Simulation summary

- InGa4AlSb6 (space group P2), neutral Sb vacancy (next to 1 Al, 2 Ga and 1 In), 24-atom cell, from the pure elements: LDA (remark: doubtful: it includes the strain energy of another functional's geometry) formation energy 2.66 eV
- triclinic BaI4 (space group P-1, No. 2): MS1 (remark: doubtful) electron band mass 1.86 m_e
- rhombohedral Mg2La3Al7 (space group R-3m, No. 166), V_La[0] (20-fold site), 48-atom supercell, referenced to the pure elements: PET-OMAD-S (machine-learned potential) formation energy 1.98 eV
- tetragonal SrLa3LiMg (space group I4/mmm, No. 139): PET-OMat-S (machine-learned potential) formation enthalpy 0.06 eV per atom
- FePd5Cu6 (space group Immm), (001) surface, 17.2 Å film: GAM total magnetic moment per atom 0.32 Bohr magnetons per atom
- Ag2HgGeSe3Te (space group Cm), (010) surface, 12.6 Å film: r2SCAN average nearest-neighbour interatomic distance 2.489 Å, vertical distance between the film's topmost and bottommost nuclei 12.47 Å, min. internuclear distance 2.296 Å
- orthorhombic Pd4MnPt5Ni4 (space group Amm2, No. 38): PBEsol mean atomic volume 13.5 Å^3/atom
- tetragonal MgZrSn (space group P4/nmm, No. 129): PBEsol (remark: without LO-TO splitting) highest optical phonon frequency at Γ 311 cm⁻¹
- hexagonal Hf5Si3 (space group P6_3/mcm, No. 193), Fe_Hf (15-fold site), substituted fraction x = 1/20: r²SCAN+rVV10 (remark: doubtful: it includes the strain energy of another functional's geometry) ΔE_sub 2.38 eV
- MgLa2Ni3Sb4 (space group P-4m2), neutral Ni-on-Sb antisite (site 3 of 3), 30-atom cell: r2SCAN mean outward NN displacement Δr around the defect -0.225 Å, max. displacement of host atoms 0.640 Å
- rhombohedral ordered RhAsTe0.25Se0.75 (space group R3, No. 146): PBEsol mh* (harmonic average over directions) 0.327 m_e, arithmetic mean of the Voigt and Reuss shear moduli 85.77 GPa, Hill Young's modulus EH 215.4 GPa, largest normal-mode wavenumber at the simulation cell's Brillouin-zone center 282.5 cm⁻¹, enthalpy of mixing ΔH_mix from the P213 end members RhAsTe and RhAsSe 18.56 meV atom⁻¹, Poisson's ratio (Hill) 0.256
- H3OBr (space group R3m), sheet, 1 layer: TASK (remark: doubtful: the result may have an error that comes from the set-up or the analysis) electron band mass 0.87 m_e
- tetragonal Mg3Pt12Ge (space group P4/mmm, No. 123), V_Pt[0] (site 3 of 5), 32-atom supercell, referenced to the pure elements: PBEsol formation energy 1.95 eV
- cubic Zr3Sn (space group Pm-3m, No. 221): r2SCAN density of electronic states g(E) within roughly 0.2 eV on either side of the Fermi level 1.079 states/eV per atom, mean Fermi velocity ⟨vF⟩ 3.083 10⁵ m/s
- cubic HgTe (space group F-43m, No. 216), Rh_Hg, substituted fraction x = 1/16: HSE06 (remark: doubtful) computed largest Eg near the Fermi energy 0.217 eV, computed energy gap between occupied and unoccupied states 0.217 eV, total magnetization of the cell 1 μ_B, highest spin magnetic moment among all atomic sites 0.495 μ_B [experimental value: undoped HgTe (zincblende, F-43m): band gap = 0.0 eV (298 K, zero-gap, direct)]
- BaPdAs, (11-20)-oriented film, thickness ~9 Å, Co replacing the outermost Pd atoms: HSE06 work function φ 3.13 eV